Simulation summary

Compound	Space group	Case	Theory	Remark	Result
LaAg7O12	Im-3	-	AM05	doubtful: it includes the strain energy of another functional's geometry	formation energy -0.5 eV per atom
Mg6SnSiNF	F-43m	uniaxial strain ε = -1.6% along [111]	HSE06	-	volume 16 Å³ per atom
DyAgCu4	F-43m	(111) in-plane biaxial strain of +2%, no out-of-plane cell relaxation	PBEsol	doubtful	density of states within about 0.2 eV of the Fermi level 1.497 states/eV per atom; spin polarisation near the Fermi level -60.84 %
GaHfZr2N4	P2/m	-	PBEsol	-	lowest optical phonon at the zone centre (negative if imaginary) 105.0 cm⁻¹